Relaxed structures from a DFT study of Se on As's site next to a vacancy of Ga in GaAs (F-43m)

They can include metastable forms, forms that only their symmetry keeps from distorting, and reference structures, such as a clean host or a free molecule. Many lattices were held, and may come from another functional. Learned potentials proposed many of the starting structures, and made any amorphous part.

A supercell with the defect (107 As, 107 Ga and 1 Se atoms, charge -1, net moment 1 μB), relaxed in HSE06:
215
Lattice="0 0 -17.0037 17.0042 0 0 0 -17.0043 0" pbc="T T T"
Ga 0.023 -16.979 -17.001
Ga 2.839 -14.152 -16.999
Ga 2.847 -2.812 -16.992
Ga 5.681 0.001 -17.002
As 1.434 -15.575 -15.579
As 7.093 -15.586 -15.583
As 12.76 -15.596 -15.598
As 9.923 -12.755 -15.589
As 15.588 -12.76 -15.594
As 4.258 -12.745 -15.578
As 1.418 -9.921 -15.586
As 7.088 -9.914 -15.587
As 12.756 -9.918 -15.591
As 4.247 -7.084 -15.591
As 9.927 -7.078 -15.592
As 15.593 -7.077 -15.601
As 7.082 -4.251 -15.592
As 1.4 -4.249 -15.621
As 12.794 -4.24 -15.635
As 4.262 -1.404 -15.577
As 9.929 -1.42 -15.595
As 15.608 -1.432 -15.624
Ga -0.001 -14.168 -14.167
Ga 5.672 -14.171 -14.166
Ga 11.344 -14.177 -14.176
Ga 2.833 -11.333 -14.164
Ga 8.505 -11.336 -14.172
Ga 14.173 -11.338 -14.175
Ga -0.001 -8.495 -14.179
Ga 5.667 -8.496 -14.172
Ga 11.339 -8.499 -14.174
Ga 2.825 -5.655 -14.19
Ga 8.504 -5.666 -14.175
Ga 14.176 -5.663 -14.189
Ga 0.006 -2.836 -14.183
Ga 5.671 -2.838 -14.167
Ga 11.362 -2.837 -14.196
Ga 2.836 0.001 -14.158
Ga 8.511 -0.006 -14.172
Ga 14.187 -0.013 -14.195
As 9.922 -15.589 -12.755
As 15.59 -15.599 -12.76
As 7.09 -12.751 -12.751
As 12.755 -12.755 -12.756
As 4.251 -9.911 -12.75
As 9.92 -9.918 -12.754
As 15.588 -9.918 -12.757
As 1.416 -7.077 -12.761
As 7.085 -7.082 -12.753
As 12.756 -7.078 -12.76
As 4.246 -4.251 -12.756
As 9.93 -4.249 -12.764
As 15.591 -4.249 -12.762
As 1.415 -1.42 -12.752
As 7.087 -1.418 -12.751
As 12.765 -1.42 -12.765
As 4.255 -15.587 -12.744
As 1.418 -12.754 -12.746
Ga 2.83 -14.176 -11.326
Ga 8.503 -14.174 -11.335
Ga 14.171 -14.178 -11.34
Ga 5.665 -11.336 -11.333
Ga 11.338 -11.337 -11.338
Ga 17.001 -11.335 -11.333
Ga 2.83 -8.494 -11.334
Ga 8.502 -8.5 -11.336
Ga 14.172 -8.497 -11.339
Ga -0.001 -5.665 -11.336
Ga 5.663 -5.666 -11.334
Ga 11.341 -5.664 -11.337
Ga 2.829 -2.839 -11.331
Ga 8.505 -2.835 -11.333
Ga 14.176 -2.835 -11.335
Ga 5.666 -0.006 -11.326
Ga 11.342 -0.006 -11.34
Ga 17 -0.008 -11.329
As 1.414 -15.595 -9.912
As 7.083 -15.589 -9.916
As 12.754 -15.591 -9.921
As 4.249 -12.755 -9.911
As 9.918 -12.753 -9.92
As 15.588 -12.76 -9.921
As 1.415 -9.916 -9.915
As 7.083 -9.918 -9.919
As 12.752 -9.917 -9.923
As 4.245 -7.078 -9.912
As 9.918 -7.082 -9.921
As 15.584 -7.08 -9.918
As 12.757 -4.252 -9.915
As 1.41 -4.25 -9.913
As 7.072 -4.248 -9.908
As 4.24 -1.42 -9.908
As 9.924 -1.422 -9.916
As 15.586 -1.422 -9.911
Ga 5.662 -14.177 -8.494
Ga 11.335 -14.176 -8.504
Ga 16.996 -14.184 -8.492
Ga 2.829 -11.34 -8.495
Ga 8.5 -11.337 -8.501
Ga 14.169 -11.341 -8.508
Ga 5.664 -8.5 -8.499
Ga 11.337 -8.499 -8.501
Ga 17.001 -8.494 -8.492
Ga 2.824 -5.664 -8.485
Ga 8.501 -5.665 -8.498
Ga 14.181 -5.656 -8.485
Ga 5.641 -2.838 -8.475
Ga 11.348 -2.831 -8.49
Ga 16.997 -2.843 -8.475
Ga 2.812 -0.019 -8.478
Ga 8.498 -0.006 -8.496
Ga 14.167 -0.002 -8.49
As 4.239 -15.597 -7.079
As 9.917 -15.591 -7.084
As 15.589 -15.597 -7.073
As 1.414 -12.765 -7.079
As 7.082 -12.755 -7.083
As 12.749 -12.753 -7.093
As 4.248 -9.919 -7.083
As 9.915 -9.918 -7.085
As 15.583 -9.927 -7.089
As 1.406 -7.073 -7.069
As 7.077 -7.079 -7.082
As 12.752 -7.085 -7.086
As 9.92 -4.252 -7.083
As 15.575 -4.244 -7.057
As 1.387 -1.414 -7.052
As 7.072 -1.42 -7.073
As 12.768 -1.427 -7.071
As 4.205 -4.238 -7.041
Ga 8.498 -14.178 -5.667
Ga 14.163 -14.179 -5.675
Ga 5.663 -11.339 -5.666
Ga 11.331 -11.341 -5.67
Ga 17.001 -11.341 -5.666
Ga 2.828 -8.495 -5.666
Ga 8.499 -8.498 -5.666
Ga 14.17 -8.506 -5.669
Ga 5.649 -5.664 -5.662
Ga 11.352 -5.656 -5.658
Ga 8.503 -2.835 -5.662
Ga 5.642 -0.013 -5.651
Ga 11.349 -0.002 -5.672
Ga 2.817 -14.194 -5.649
Ga 0.019 -5.629 -5.618
Ga 2.718 -2.865 -5.582
Ga 14.245 -2.749 -5.594
Ga 16.891 -0.083 -5.595
As 1.383 -15.623 -4.251
As 4.246 -12.759 -4.251
As 9.916 -12.762 -4.251
As 15.586 -12.762 -4.253
As 1.414 -9.92 -4.252
As 7.081 -9.918 -4.25
As 12.749 -9.927 -4.254
As 9.92 -7.082 -4.254
As 15.577 -7.093 -4.262
As 12.778 -4.244 -4.263
As 9.928 -1.421 -4.252
As 7.078 -15.598 -4.249
As 12.764 -15.599 -4.25
As 4.237 -7.078 -4.245
As 7.076 -4.25 -4.249
As 4.213 -1.432 -4.232
As 1.247 -4.177 -4.098
As 15.758 -1.606 -4.078
Ga 2.763 -5.639 -2.881
Ga 14.244 -0.082 -2.949
Ga 2.838 -16.979 -2.811
Ga 0.003 -14.181 -2.831
Ga 5.671 -14.169 -2.836
Ga 11.347 -14.183 -2.843
Ga 2.833 -11.335 -2.836
Ga 8.505 -11.335 -2.838
Ga 14.172 -11.342 -2.837
Ga 5.659 -8.496 -2.836
Ga 11.345 -8.495 -2.838
Ga 16.999 -8.493 -2.839
Ga 8.502 -5.665 -2.835
Ga 14.218 -5.631 -2.82
Ga 5.655 -2.836 -2.828
Ga 11.363 -2.843 -2.842
Ga 8.509 -0.008 -2.838
As 15.733 -4.184 -1.584
As 15.586 -15.619 -1.45
As 12.787 -1.412 -1.45
As 4.26 -15.575 -1.399
As 9.927 -15.594 -1.421
As 1.416 -12.751 -1.418
As 7.09 -12.754 -1.416
As 12.76 -12.764 -1.419
As 4.252 -9.921 -1.417
As 9.924 -9.916 -1.42
As 15.585 -9.921 -1.421
As 1.419 -7.089 -1.417
As 7.076 -7.076 -1.418
As 12.768 -7.075 -1.43
As 4.217 -4.249 -1.433
As 9.924 -4.249 -1.423
Se 1.385 -1.45 -1.45
As 7.085 -1.42 -1.419
Ga 16.96 -5.64 -0.072
Ga 14.254 -2.862 -0.115
Ga 8.512 -14.176 -0.004
Ga 14.189 -14.194 -0.018
Ga 5.674 -11.333 -0.001
Ga 11.343 -11.34 -0.005
Ga 17.002 -11.335 -0.002
Ga 2.828 -8.503 -0.007
Ga 8.504 -8.494 -0.004
Ga 14.172 -8.495 -0.006
Ga 5.648 -5.655 -0.009
Ga 11.352 -5.664 -0.011
Ga 8.508 -2.838 -0.005
Ga 11.36 -0.019 -0.021
